| Compound | Symmetry | System | Theory | Remark | Highest phonon wavenumber at q = 0 (without LO–TO splitting) [cm⁻¹] |
|---|---|---|---|---|---|
| C₈H₆I₄ | No. 2 | - | r²SCAN+D4 | without LO-TO splitting | 3182 |
| tetragonal LiYO2 | I41/amd | - | MACE-MPA-0 (machine-learned potential) | without LO-TO splitting | 473 |
| InSc₂S | No. 166 | - | GGA-PBEsol | without LO-TO splitting | 370 |
| Au₂VTa₃ | No. 1 | - | PET-MAD-S 1.6 (machine-learned potential) | without LO-TO splitting | 251 |
| C₃H₉Br₂IS | No. 15 | 4 GPa | GGA-PBEsol | without LO-TO splitting | 3123 |
| CsCl3 | R-3m | - | GGA-PBEsol | without LO-TO splitting | 271 |
| RhBaO₆Br | No. 149 | - | MACE-MPA-0 (machine-learned potential) | without LO-TO splitting | 556 |
| CsBaAs | P-62m | - | GGA-PBEsol | without LO-TO splitting | 149 |
| Co₂Mo₃Nb₄ | No. 164 | - | GGA-PBEsol | without LO-TO splitting | 231 |
| Fe7GaAl4 | P-3m1 | - | MACE-MPA-0 (machine-learned potential) | without LO-TO splitting | 327 |
| In₃Pt₂Gd₃ | No. 189 | - | SevenNet-0 (machine-learned potential) | without LO-TO splitting | 131 |
| Al₂Fe₆O | No. 225 | - | PET-OMat-S (machine-learned potential) | without LO-TO splitting | 314 |
| CsRhS2 | R-3m | - | GGA-PBEsol | without LO-TO splitting | 318 |
| Cu3CoPtNi | P4mm | - | EAM (force field) | doubtful: it relaxed to a cell whose proportions differ from the given one's by over 8%; without LO-TO splitting | 290 |
| NiCoFe₂B₄ | No. 38 | - | PET-OMat-S (machine-learned potential) | without LO-TO splitting | 733 |
| AlIn₃P₂Sb₂ | No. 6 | - | SevenNet-l3i5 (machine-learned potential) | without LO-TO splitting | 349 |